TaIr3O8 (R-3) was studied in SevenNet-0 (machine-learned potential), where its bulk modulus equals 265 GPa.
NbW8 (I4/mmm) was studied in r2SCAN, where its volume equals 16.2 Å³/atom.
Within PBEsol, orthorhombic FeMn<sub>2</sub>Si<sub>2</sub> (No. 71) is found to have a volume of 11.9 Å³/atom.
Experimentally, SiO2 (amorphous) has an electron mass of 0.5 m_e (film, tunnelling effective mass, thermally grown thin oxide, Fowler-Nordheim tunnelling). α-cristobalite SiO2 (P41212) (+3% shear strain between [001] and [110]) was studied in rMS-RPBEl, where its mean electron effective mass equals 0.56 m_e.